| compound | space group | case | method | mean distance to the nearest neighbour [Å] | distance between the film's outermost nuclei [Å] | shortest distance between two atoms [Å] |
|---|---|---|---|---|---|---|
| (010) monoclinic RbTlCdSe2 surface | C2/m | t_film = 8.8 Å | DFT (PBEsol) | 2.806 | 7.007 | 2.527 |